Computed values

[r²SCAN] VCr2 [I4/mmm], (001) surface: surface formation energy = 2.43 J/m2
[r²SCAN] Al2HfGe [I4/mmm, tetragonal], (112) slab: surface formation energy = 1.09 J/m2
[r²SCAN] Ni2MoTa3 [Fmm2, orthorhombic], (131) slab, no spin: surface formation energy = 2.79 J/m2
[r²SCAN] Bi8Ag7TlF32 [P4/mmm, tetragonal], (102) slab: surface formation energy = 0.38 J/m2
[r²SCAN+U] MgAs2O4 [P4_2/mbc, tetragonal], (201) slab: surface formation energy = 0.50 J/m2
[r²SCAN] ReNb2 [P-3m1, trigonal], (0001) slab: surface formation energy = 2.74 J/m2
[r²SCAN] Sc3WRe5 [R-3m], (0001) surface: surface formation energy = 2.73 J/m2
[r²SCAN] Sr12Ga8Al6O32Te [I-4], (130) surface: surface formation energy = 0.99 J/m2
[r²SCAN+rVV10] wurtzite BeTe [P6_3mc, hexagonal], (10-10) slab: surface formation energy = 0.54 J/m2
[r²SCAN] SrCaSiO4 [P21/c], (11-1) surface (remark: perhaps lowered by a distortion): surface formation energy = 0.93 J/m2
[r²SCAN+rVV10] BiMgCs [Pnma, orthorhombic], (001) slab: surface formation energy = 0.40 J/m2
[r²SCAN] Hf10Tl2Ga3C6 [P-6m2], (0001) surface: surface formation energy = 0.70 J/m2